Within DFT (PBE), the (100) surface of Hg2ZnSeTe2 (I-4m2) (6.7 Å film) is found to have a surface energy per unit area of 0.2 J m⁻².

Within HSE06@PBE, SnS$_2$ (Fd-3m, cubic) is found to have a calculated largest energy gap near the Fermi level of 1.971 eV and a calculated HOMO-LUMO gap of 1.971 eV. Experimentally, SnS2 (CdI2 type, P-3m1) has a band gap of 2.22 eV (single crystal, 300 K, indirect, allowed transitions, optical absorption).

A neutral Si-on-Au antisite in CoAuSi$_2$ (Pmn2$_1$, orthorhombic) (32 atoms per supercell) was studied in PBE+rVV10L, where its mean density of states in a window of roughly ±0.4 eV centred on E$_F$ equals 0.397 states/eV per atom.

Within DFT (PBE), Cd replacing Ag in BaAg$_2$SnSe$_4$ (I222, orthorhombic) (with 25% cadmium) (remark: doubtful) is found to have a mean dopant–neighbour distance over the 2 closest atoms of 2.643 Å.

Within DFT (PBE), a neutral As vacancy (site 2 of 6) in GaAlAs$_2$ (P3m1, trigonal) (36 atoms per supercell) (remark: doubtful) is found to have a total spin magnetic moment of the cell of 0.250 μB and a largest local spin magnetic moment μ$_{spin}$ of 0.019 μB.

Si$_3$Ge (P-4m2, tetragonal) was studied in WC, where its Hill shear modulus equals 58.80 GPa, its Young's modulus (Voigt–Reuss–Hill average) equals 144.3 GPa, its single-crystal elastic constant C11 equals 174.5 GPa, its single-crystal elastic constant C12 equals 32.17 GPa, its single-crystal elastic constant C13 equals 58.38 GPa and its single-crystal elastic constant C33 equals 146.6 GPa.

Within r2SCAN meta-GGA, Si replacing Ga (site 1 of 2) in Ga$_2$InP$_3$ (P3m1, trigonal) (1 in every 8 substituted) (remark: doubtful) is found to have a total spin magnetic moment of the cell of 0.443 μB and a largest local spin magnetic moment μ$_{spin}$ of 0.044 μB.

a (11-20)-oriented TiNbN$_2$ surface (P-6m2, hexagonal) (5.8 Å thick layer) was studied in DFT (PBEsol), where its mean density of states in a window of roughly ±0.2 eV centred on E$_F$ equals 0.642 states/eV per atom.

Y$_2$Al$_3$In$_3$N$_8$ (R-3m, rhombohedral) was studied in DFT (PBEsol), where its harmonic average of the effective mass of holes over crystal directions equals 0.731 m_e and its maximum zone-centre phonon frequency ω$_{max}$ of the modelled cell equals 661.1 1/cm.

LiCuH$_2$ (I-42d, tetragonal) was studied in HSE06 hybrid DFT, where its calculated bandgap equals 3.0 eV.

Within DFT (PBEsol), a neutral Sb-on-In antisite (site 1 of 2) in In2GaSb3 (P3m1) (under +2% of biaxial strain in the (0001) plane ({111} on the underlying cubic axes), 24-atom cell, from the pure elements) is found to have a formation energy E$_f$ of 1.3 eV.

a (100)-oriented LaSbTe surface (P4/nmm, tetragonal) (6.5 Å thick layer) was studied in DFT (PBEsol), where its electron work function equals 4.3 eV.

Within DFT (PBEsol), a neutral Bi vacancy in Li$_5$Bi (R32, rhombohedral) (24 atoms per supercell) is found to have a mean density of states in a window of roughly ±0.4 eV centred on E$_F$ of 0.425 states/eV per atom.

a (11-20)-oriented 3R delafossite CuYO$_2$ surface (3.5 Å thick layer) was studied in r2SCAN+rVV10, where its calculated minimum direct energy gap equals 2.761 eV.

a (11-20)-oriented YGa$_2$ surface (P6/mmm, hexagonal) (12.7 Å thick layer) was studied in r2SCAN meta-GGA (remark: doubtful: it includes the strain energy of another functional's geometry), where its surface energy per unit area equals 1.4 J m⁻².

Within SevenNet-l3i5 (machine-learned potential), HfSiC$_2$ (R3m, rhombohedral) is found to have an atomic volume of 14 Å³ per atom.